DFT results

MgSnS$_2$ in R-3m, #166, external pressure of 2 GPa by DFT-r2SCAN (remark: without LO-TO splitting) -> highest zone-center phonon frequency 346 cm⁻¹